## monoclinic Ag3MgF6 (#14)
r²SCAN results
nearest-neighbour bond length d(Mg–F): 1.96 Å
nearest-neighbour bond length d(Ag–F): 2.11 Å

## C12H13Cl3N4O (P-1)
HSE results
calculated electronic band gap: 2.60 eV

## Cs2Li2SiSe4 (P-1)
r2SCAN+rVV10 results
average volume per atom: 29.2 Å^3/atom

## tetragonal La4Ga2C (#139)
r²SCAN results
Bader volume averaged over La sites: 26.6 Å3
Bader volume averaged over Ga sites: 40.7 Å3
Bader volume averaged over C sites: 17.7 Å3

## C14H17FO4 (P-1)
r2SCAN+rVV10 results
EFG Vzz (F): 27.2 ×10²¹ V/m²
asymmetry parameter of the electric field gradient at F: 0.16

## monoclinic NaLaCl4 (#15)
r2SCAN+rVV10 results
ΔE(VB1–VB2): 0.01 eV

## Na2Cu(NO3)4 (P21/c)
r²SCAN results
electron effective mass mn* (density of states): 15 mₑ
electron effective density of states (Nc) at room temperature: 1.5e+21 per cm³
energy separation to the next conduction band of the same spin: 0.00 eV
spin splitting between the conduction band edges: 1.67 eV
hole effective mass: 26 mₑ
effective hole mass for density of states calculations: 9.5 mₑ

## trigonal K3SnGe2Br9 (#164)
r2SCAN+rVV10 results
Bader volume averaged over K sites: 26.1 Å3
Bader volume averaged over Sn sites: 21.5 Å3
Bader volume averaged over Ge sites: 16.5 Å3
Bader volume averaged over Br sites: 41.0 Å3

## Rb2NiP2 (Cmcm)
r2SCAN+rVV10 results
first-neighbor distance r(P–P): 2.18 Å
nearest-neighbour bond length d(Ni–P): 2.23 Å
nearest-neighbour bond length d(Rb–Ni): 3.29 Å
nearest-neighbour bond length d(Rb–P): 3.40 Å

## monoclinic C6H8NO3P (#4)
r2SCAN+rVV10 results
E_f: -0.57 eV per atom

## hexagonal FeOs2Be3 (#194)
r²SCAN results
lightness (L*): 82
colour parameter a*: 1
CIELAB b* (+ yellow, − blue): 4
CIELAB chroma: 4

## wurtzite MgS (P63mc)
r²SCAN results
mh* (ab plane): 3.3 mₑ
hole eff. mass (c direction): 0.59 mₑ